Computed values

When a slab model of the monoclinic Hf₀.₅Zr₀.₅O₂ (1̄11) surface (P21/c, free-standing, 6 cation layers) (Hf and Zr in alternate planes, bare, doped with 2 In for Hf and 1 O vacancy per 44 Å² cell, dopants in the middle layers) is calculated with r2SCAN+rVV10 (remark: not checked against measurements), the mean effective coordination number of In is 5.9, the mean bond length of In is 2.160 Å, the mean Bader charge of In is 1.96 e, the shortest distance from In to In is 4.20 Å, the shortest distance from In to O vacancy is 2.18 Å and the mean change in the bond vectors far from the dopants is 0.03 Å.